First-principles data

Hf(HN(CH3)2)CpN adsorbed on Hf/N-terminated HfN(100) was studied in rev-vdW-DF2, where its longest Hf-C bond length within the adsorbate equals 2.67 Å and its longest C-C bond length within the adsorbate equals 1.44 Å.